Computed values

With PBEsol, we obtain for NaLaVO4 (space group P4/nmm) (-2.25% uniaxial strain along [001]) (remark: not the ground state) an average volume per atom of 12.5 Å3/atom.